Calculated properties

crystal  space group  theory  remark  E_f [eV/atom]
rhombohedral Nb2Co3Ir  R-3m  RPA@r2SCAN  -  -0.21
orthorhombic TaPb2  Fddd  DFT-r2SCAN  -  0.25
ZrTa2S2Se4  P3m1  TM  doubtful: it includes the strain energy of another functional's geometry  -1.05
Fe2Pd4SeS3  Cm  DFT-PBEsol  -  -0.41